Computed values

Task: estimate the PBEsol on r2SCAN geometries result for W diffusion by exchange with a vacancy in ZrC [Fm3̄m] (on Zr's site, paired with a vacancy of Zr) (remark: not checked against measurements; a lower path may be missing; activation energies built on it missed their lab check).
Answer: migration barrier (in all three dimensions) 6.12 eV and top of the highest hop in which the guest moves (above the lowest guest-vacancy pair) 6.12 eV

Task: estimate the LDA result for antipolar orthorhombic HfO₂ (space group Pbca) in which aluminum and yttrium substitute for 3.12% and 3.12% of the cations, respectively, and 1.56% of the oxygen sites are left empty to compensate (stress-free, one quasi-random Hf30AlYO63 cell) (remark: not checked against measurements).
Answer: energy relative to the polar Pca21 phase -19.5 meV per formula unit

Q: What does r2SCAN+rVV10 on r2SCAN geometries give for one impact of a neutral 50 eV Kr atom on Si(100)-(2×1) with Cl-saturated dimers (1 Cl on each dimer Si) (incident along the normal, on a line that passes 1.91 Å from Si 1.2 Å below the top and 0.14 Å from Si 2.5 Å below the top, slab at 0 K, at the moment of the greatest force on the projectile) (remark: not checked against measurements; one trajectory, not a mean)?
A: The potential energy (relative to the slab at rest and the projectile far away) is 17.73 eV.

Task: estimate the DD-PBE0 on HSE06 geometries result for a complex of substitutional B on the Si site and substitutional F on the O site (B_Si–F_O) in sinoite (Si₂N₂O) (charge -1, spin 1/2, about C1 symmetry, nucleus: N with 3 Si at 1.69 to 1.79 Å, 1.79 Å from the atom with the most spin) (remark: this charge is never the stable one).
Answer: isotropic ¹⁴N hyperfine coupling a 10.0 MHz, axial ¹⁴N hyperfine coupling b (A∥ = a + 2b) 1.26 MHz, quadrupole coupling eQVzz/h of ¹⁴N -2.20 MHz and net spin on the atom (in its Voronoi cell) 0.027 electrons

Task: estimate the r2SCAN molecular dynamics result for one impact of a neutral 25 eV Ar atom on β-Si3N4(0001) with 6.0 NH2 and 6.0 NH per nm², after 4.0 exchanges per nm² of NH2 for Cl (incident along the normal, aimed at a point 0.1 Å from the highest Si atom, on a line that passes 0.53 Å from H 0.8 Å above the top and 0.93 Å from N at the top, slab at 0 K, depths below the host's highest atom, negative above it) (remark: the total energy wasn't well conserved; one trajectory, not a mean).
Answer: gain in potential energy (at 35 fs) 7.02 eV, gain in potential energy (at 46.2 fs) 14.90 eV, gain in potential energy (at 92.8 fs) 12.18 eV, gain in potential energy (at 107.6 fs) 9.99 eV, gain in potential energy (at 120.8 fs) 8.48 eV and gain in potential energy (at 146.6 fs) 8.59 eV

Q: What does r2SCAN+rVV10//rev-vdW-DF2 give for atomic F adsorbed on Si-terminated NbSi2(10-12) precovered with 13.7 Si per nm² (1.53 nm² cell) (remark: the same calculation in rev-vdW-DF2 missed its lab check on clean surfaces; the surface itself rearranges; the layer has a lower arrangement that the search missed)?
A: The adsorption energy (negative if bound) is -5.45 eV and the change in adsorption energy from the clean surface (positive if weaker) is -0.37 eV.

Task: estimate the PBEsol result for the band of the Si-O stretch of OH bonded to Hf and Si (one mode per cell) at the reacting site after the step O-SiMe3* + HfCl4 → O-HfCl3* + SiMe3Cl (earlier: SiMe3(NMe2) binds at O-H and loses NMe2 as HNMe2) on low-cristobalite SiO₂(101) (single-silanol coverage: 4.9 nm⁻²) (1.6 nm² cell) (remark: not checked against measurements; the product may have lower forms; less sure, as it couples to atoms that were held).
Answer: infrared intensity (per cell, field normal to the surface) 28 km/mol

Task: estimate the transition-state theory with Eckart tunneling on ωB97M-V//ωB97X-D3(BJ) result for the gas-phase oxidative addition NbCp(CO)3 + CH4 → NbH(CH3)Cp(CO)3 (remark: this method missed its lab check on rates; part of the path wasn't followed, so the barrier may be higher; may be far slower at low pressure).
Answer: log10 of the rate constant in cm³ molecule⁻¹ s⁻¹ (100 °C, high-pressure limit) -22.6, log10 of the rate constant in cm³ molecule⁻¹ s⁻¹ (200 °C, high-pressure limit) -20.6, log10 of the rate constant in cm³ molecule⁻¹ s⁻¹ (300 °C, high-pressure limit) -19.2 and log10 of the rate constant in cm³ molecule⁻¹ s⁻¹ (400 °C, high-pressure limit) -18.2